[rev-vdW-DF2] reaction chd* → cyclo[CH2CHCHCHCHCH]* + H* on Ir(111) precovered with 1.9 hfac per nm², 1.61 nm² cell, chd: 1,3-cyclohexadiene, hfac: hexafluoroacetylacetonate (remark: this method missed its lab check on clean surfaces' barriers; the clean surface's cell may differ in width): change in apparent activation energy relative to the clean surface, both measured from the gas phase = 0.04 eV
[r2SCAN+rVV10//rev-vdW-DF2] surface reaction W(CH3)6_ad → W(CH2)(CH3)5_ad + H_ad on Si-terminated WSi2(112) (tetragonal phase) in the presence of 18.5 coadsorbed W per nm², slab cell with a surface area of 1.24 nm² (remark: the same calculation in rev-vdW-DF2 missed its lab check on clean surfaces' barriers; the layer is metastable; only an estimate, as no saddle converged; the clean surface's value is doubtful; further bonds break past the saddle; it binds differently on the clean surface): change in apparent activation energy relative to the clean surface, both measured from the gas phase = -5.38 eV
[r2SCAN+rVV10//rev-vdW-DF2] reaction SiH4* → SiH3* + H* on Si-terminated tetragonal MoSi2(112) precovered with 2.4 (CH3)3CN per nm², slab cell with a surface area of 1.65 nm² (remark: the same calculation in rev-vdW-DF2 missed its lab check on clean surfaces' barriers; the clean surface's cell may differ in width): change in apparent activation energy relative to the clean surface, both measured from the gas phase = 0.58 eV
[RPBE//rev-vdW-DF2] the reaction Rh(CH2CHCHCH2)(Cp)* → Rh(CH2CHCCH2)(Cp)* + H* on Rh(211) precovered with 7.3 CO per nm², 1.78 nm² cell (remark: it binds differently on the clean surface): change in apparent activation energy relative to the clean surface, both measured from the gas phase = 0.86 eV
[r2SCAN+rVV10//rev-vdW-DF2] decomposition of surface-bound Ta(CH3)3Cl2 to surface-bound Ta(CH3)3Cl and Cl on Al-terminated Al3Ta(110) bearing an Cl precoverage of 7.2 per nm², slab cell with a surface area of 1.4 nm² (remark: the same calculation in rev-vdW-DF2 missed its lab check on clean surfaces' barriers; the layer has a lower arrangement that the search missed; the barrier may be far too high, as the path may not begin at the reactant's lowest pose; the surface itself rearranges; counts from the reactant's rearranged layer; may include a further rebuilding of the surface; only an estimate, as no saddle converged; it binds differently on the clean surface): change in apparent activation energy relative to the clean surface, both measured from the gas phase = 1.28 eV
[rev-vdW-DF2] the reaction Mo((CH3)3CN)2(N(CH3)2)2* → Mo((CH3)3CN)2(N(CH3)2)* + N(CH3)2* on Mo(321) precovered with 9.0 NH per nm², 1.67 nm² cell (remark: this method missed its lab check on clean surfaces' barriers; the layer rearranges into a higher form than its reference, and a lower one may exist; the search may have missed a lower arrangement of the layer): change in apparent activation energy relative to the clean surface, both measured from the gas phase = 2.69 eV
[RPBE//rev-vdW-DF2] the reaction Al(CH3CH(CH2)CH3)3* → Al(CH3CH(CH2)CH3)2* + CH3CH(CH2)CH3* on Al/Ni-terminated NiAl(110) precovered with 1.8 PF3 per nm², 1.64 nm² cell (remark: the saddle has no imaginary mode on a rigid slab; the clean surface's value is doubtful): change in apparent activation energy relative to the clean surface, both measured from the gas phase = 0.30 eV
[r2SCAN+rVV10//rev-vdW-DF2] AlH(CH3)2* dissociation to AlH(CH3)* and CH3* on the Al-terminated Al3Ti(110) surface at a precoverage of 6.4 I nm⁻², slab cell with a surface area of 1.4 nm² (remark: the same calculation in rev-vdW-DF2 missed its lab check on clean surfaces' barriers; the layer has a lower arrangement that the search missed; the surface itself rearranges; counts from the reactant's rearranged layer; it binds differently on the clean surface; the clean surface's value is doubtful): change in apparent activation energy relative to the clean surface, both measured from the gas phase = 1.20 eV
[r2SCAN+rVV10//rev-vdW-DF2] the reaction Ni(CH2CHCH2)(Cp)* → Ni(Cp)* + CH2CHCH2* on Ni-terminated δ-Ni2Si(100) (axes b < a < c) precovered with 2.9 N(CH3)2 per nm², 1.05 nm² cell (remark: the same calculation in rev-vdW-DF2 missed its lab check on clean surfaces' barriers; the surface itself rearranges; the layer rearranges into a higher form than its reference, and a lower one may exist; it binds differently on the clean surface; the clean surface's value is doubtful): change in apparent activation energy relative to the clean surface, both measured from the gas phase = 2.57 eV
[optB88-vdW//rev-vdW-DF2] the reaction Ru(C6H6)(chd)* → Ru(cyclo[CH2CHCHCHCHCH])(C6H6)* + H* on Ru(10-15) precovered with 5.9 NH per nm², 1.69 nm² cell, chd: 1,3-cyclohexadiene (remark: the same calculation in rev-vdW-DF2 missed its lab check on clean surfaces' barriers; the barrier may be far too high, as the path may not begin at the reactant's lowest pose; the layer rearranges into a higher form than its reference, and a lower one may exist; the search may have missed a lower arrangement of the layer; DFT didn't follow the whole path; the clean surface's value is doubtful): change in apparent activation energy relative to the clean surface, both measured from the gas phase = 2.29 eV
[RPBE//rev-vdW-DF2] reaction Ni(CH2CHCH2)(Cp)* → Ni(cyclo[CCHCHCHCH])(CH2CHCH2)* + H* on Ni/Si-terminated NiSi(111) precovered with 7.8 Ni per nm², slab cell with a surface area of 1.16 nm² (remark: it binds differently on the clean surface): change in apparent activation energy relative to the clean surface, both measured from the gas phase = -1.40 eV
[rev-vdW-DF2] reaction Ru(acac)2(CO)2* → Ru(CH3C(O)CC(CH3)O)(acac)(CO)2* + H* on Al-terminated RuAl(100) precovered with 1.9 acac per nm², 1.61 nm² cell, acac: acetylacetonate (remark: this method missed its lab check on clean surfaces' barriers): change in apparent activation energy relative to the clean surface, both measured from the gas phase = 0.01 eV
[optB88-vdW//rev-vdW-DF2] reaction MoOCl4* + H* -> MoOCl3* + HCl* on silicon-terminated Mo3Si(110) precovered with 14.8 H/nm², slab cell with a surface area of 1.35 nm² (remark: the same calculation in rev-vdW-DF2 missed its lab check on clean surfaces' barriers; the barrier may be too high, as the path starts above the reactants' lowest state; the layer rearranges into a higher form than its reference, and a lower one may exist; the clean surface's value is doubtful; the barrier may be too low, as DFT didn't follow the whole path): change in apparent activation energy relative to the clean surface, both measured from the gas phase = 1.47 eV
[rev-vdW-DF2] reaction Cu(hfac)(vtms)* → Cu(hfac)* + vtms* on Al-terminated θ-CuAl2(001) precovered with 13.7 H per nm², 1.83 nm² cell, hfac: hexafluoroacetylacetonate, vtms: vinyltrimethylsilane, SiC5H12 (remark: this method missed its lab check on clean surfaces' barriers; the barrier may be far too high, as the path may not begin at the reactant's lowest pose; the saddle has no imaginary mode on a rigid slab; the surface itself rearranges; the layer rearranges into a higher form than its reference, and a lower one may exist; may include a further rebuilding of the surface; it binds differently on the clean surface; the clean surface's value is doubtful; further bonds break past the saddle): change in apparent activation energy relative to the clean surface, both measured from the gas phase = 0.99 eV
[RPBE//rev-vdW-DF2] I transfer to the surface (SiH2I2* → SiH2I* + I*) on the Si-terminated NiSi2(111) slab with a preadsorbed Ni layer of 15.6 atoms nm⁻², slab cell with a surface area of 1.15 nm² (remark: it binds differently on the clean surface): change in apparent activation energy relative to the clean surface, both measured from the gas phase = -1.90 eV
[rev-vdW-DF2] reaction Ti(N(CH3)2)2Cl2* → Ti(N(CH3)2)2Cl* + Cl* on Al-terminated γ-TiAl(110) precovered with 3.7 CH3CH(CH2)CH3 per nm², slab cell with a surface area of 1.37 nm² (remark: this method missed its lab check on clean surfaces' barriers; the surface itself rearranges; the layer rearranges into a higher form than its reference, and a lower one may exist; may include a further rebuilding of the surface; getting through the layer probably has a higher barrier; it binds differently on the clean surface): change in apparent activation energy relative to the clean surface, both measured from the gas phase = 3.05 eV
[RPBE//rev-vdW-DF2] the reaction Ti(N(CH3)2)3(Cp)* → Ti(cyclo[CCHCHCHCH])(N(CH3)2)3* + H* on Si-terminated C54-TiSi2(111) precovered with 17.6 Ti per nm², 1.82 nm² cell (remark: the program warned about an electronic state; the clean surface was searched harder than the layer; it binds differently on the clean surface): change in apparent activation energy relative to the clean surface, both measured from the gas phase = -2.65 eV
[optB88-vdW//rev-vdW-DF2] SiHI2–H bond-breaking step SiH2I2* → SiHI2* + H* on Si-terminated TaSi2(10-12) with 7.9 CH3O nm⁻² preadsorbed, slab cell with a surface area of 1.53 nm² (remark: the same calculation in rev-vdW-DF2 missed its lab check on clean surfaces' barriers; the layer has a lower arrangement that the search missed; the surface itself rearranges; counts from the reactant's rearranged layer; the top may be too high, as its layer is in a higher form than the reactant's; the search may have missed a lower arrangement of the layer; may include a further rebuilding of the surface; it binds differently on the clean surface; the clean surface's value is doubtful): change in apparent activation energy relative to the clean surface, both measured from the gas phase = 1.94 eV
[rev-vdW-DF2] the reaction SiH3N(CH3)2* → SiH2N(CH3)2* + H* on Si-terminated CoSi2(111) precovered with 3.6 N(CH3)2 per nm², 1.12 nm² cell (remark: this method missed its lab check on clean surfaces' barriers; it binds differently on the clean surface; the clean surface's value is doubtful): change in apparent activation energy relative to the clean surface, both measured from the gas phase = 0.85 eV
[r2SCAN+rVV10//rev-vdW-DF2] reaction ScCp2Cl* → ScCpCl* + (Cp)* on Al/Sc-terminated Al3Sc(111) precovered with 3.4 CH3CH(CH2)CH3 per nm², slab cell with a surface area of 2.03 nm² (remark: the same calculation in rev-vdW-DF2 missed its lab check on clean surfaces' barriers; DFT didn't follow the whole path; it binds differently on the clean surface; the clean surface's value is doubtful): change in apparent activation energy relative to the clean surface, both measured from the gas phase = 3.16 eV
[RPBE//rev-vdW-DF2] reaction Co(iPr-amd)2* → Co(iPr-amd)* + iPr-amd* on Co/Si-terminated CoSi(100) precovered with 20.5 Co per nm², 1.56 nm² cell, iPr-amd: N,N'-diisopropylacetamidinate (remark: may include the slab's own magnetism; the clean surface was searched harder than the layer; only an estimate, as no saddle converged; may be bound too weakly, as this method favours another spin; the clean surface's value is doubtful): change in apparent activation energy relative to the clean surface, both measured from the gas phase = 1.18 eV